DFT results

r²SCAN molecular dynamics gives the recoil ejection of OH from the surface of β-Si3N4(0001) with 6.0 OH and 6.0 NH per nm² (kick along the outward normal to the group OH as a whole, which has 1 O-Si bond to the surface and whose O is outermost, 1.50 nm² cell at 0 K, one trajectory after a recoil of 7.048 eV) a rise of the OH (at 6.14 fs) of 0.53 Å, a rise of the OH (at 12.84 fs) of 1.00 Å, a rise of the OH (at 22.07 fs) of 1.52 Å, a rise of the OH (at 35.57 fs) of 2.05 Å and a rise of the OH (at 52.07 fs) of 2.54 Å.